tetragonal Cd₄Te₂SeS (I4̄2m), T/K = 300; r²SCAN+rVV10; lattice thermal conductivity 3.3 W/(m K); isotopically pure lattice thermal conductivity 3.3 W/(m K); lattice thermal conductivity in 100 nm grains 1.7 W/(m K); lattice thermal diffusivity 2.5 mm²/s; isochoric heat capacity 1.31 MJ/(m³ K); heat capacity weighted anharmonic linewidth percent of frequency 2.8
orthorhombic Sr₃SiP₄ (Pnma), T/K = 600; DFT (r2SCAN); lattice thermal conductivity 1.0 W/(m K); isotopically pure lattice thermal conductivity 1.0 W/(m K); lattice thermal conductivity in 100 nm grains 0.85 W/(m K); lattice thermal diffusivity 0.61 mm²/s; isochoric heat capacity 1.64 MJ/(m³ K); heat capacity weighted anharmonic linewidth percent of frequency 4.2
orthorhombic Ca₃Cu₂O₅ (Immm), T/K = 600; DFT (r2SCAN); lattice thermal conductivity (a) 3.5 W/(m K); lattice thermal conductivity (b) 4.6 W/(m K); lattice thermal conductivity (c) 3.6 W/(m K)
rhombohedral MgTi₄(PO₄)₆ (R3̄), T/K = 600; DFT (r2SCAN); lattice thermal conductivity 1.9 W/(m K); isotopically pure lattice thermal conductivity 1.9 W/(m K); lattice thermal conductivity in 100 nm grains 1.8 W/(m K); lattice thermal diffusivity 0.67 mm²/s; isochoric heat capacity 2.85 MJ/(m³ K); heat capacity weighted anharmonic linewidth percent of frequency 5.9
monoclinic NaP₄N₇ (C2/c), T/K = 300; DFT (r2SCAN); lattice thermal conductivity 20 W/(m K); isotopically pure lattice thermal conductivity 20 W/(m K); lattice thermal conductivity in 100 nm grains 10 W/(m K); lattice thermal diffusivity 9.2 mm²/s; isochoric heat capacity 2.13 MJ/(m³ K); heat capacity weighted anharmonic linewidth percent of frequency 0.84
olivine-type NiPO₄, T/K = 600; r²SCAN+U; lattice thermal conductivity 3.6 W/(m K); isotopically pure lattice thermal conductivity 3.6 W/(m K); lattice thermal conductivity in 100 nm grains 2.9 W/(m K); lattice thermal diffusivity 1.0 mm²/s; isochoric heat capacity 3.46 MJ/(m³ K); heat capacity weighted anharmonic linewidth percent of frequency 4.1
orthorhombic CsDyZnSe₃ (Cmcm), T/K = 600; r²SCAN+rVV10; lattice thermal conductivity (a) 1.2 W/(m K); lattice thermal conductivity (b) 0.35 W/(m K); lattice thermal conductivity (c) 0.73 W/(m K)
orthorhombic AgAsS (Pnma), T/K = 300; DFT (r2SCAN); lattice thermal conductivity (a) 0.62 W/(m K); lattice thermal conductivity (b) 1.6 W/(m K); lattice thermal conductivity (c) 0.77 W/(m K)
trigonal Ag₂FeScO₄ (P3̄m1), T/K = 600; r²SCAN+U; lattice thermal conductivity 8.7 W/(m K); isotopically pure lattice thermal conductivity 8.7 W/(m K); lattice thermal conductivity in 100 nm grains 6.3 W/(m K); lattice thermal diffusivity 2.9 mm²/s; isochoric heat capacity 2.97 MJ/(m³ K); heat capacity weighted anharmonic linewidth percent of frequency 5.7
monoclinic Si(SeO₃)₂ (P2₁/c), T/K = 300; DFT (r2SCAN); lattice thermal conductivity 13 W/(m K); isotopically pure lattice thermal conductivity 13 W/(m K); lattice thermal conductivity in 100 nm grains 7.7 W/(m K); lattice thermal diffusivity 6.1 mm²/s; isochoric heat capacity 2.14 MJ/(m³ K); heat capacity weighted anharmonic linewidth percent of frequency 1.1
orthorhombic SbOF₃ (P2₁2₁2₁), T/K = 600; DFT (r2SCAN); lattice thermal conductivity 1.1 W/(m K); isotopically pure lattice thermal conductivity 1.1 W/(m K); lattice thermal conductivity in 100 nm grains 1.0 W/(m K); lattice thermal diffusivity 0.37 mm²/s; isochoric heat capacity 2.92 MJ/(m³ K); heat capacity weighted anharmonic linewidth percent of frequency 7.5
rhombohedral In₆IrO₁₂ (R3̄), T/K = 600; DFT (r2SCAN); lattice thermal conductivity (a) 1.9 W/(m K); lattice thermal conductivity (b) 1.9 W/(m K); lattice thermal conductivity (c) 2.5 W/(m K)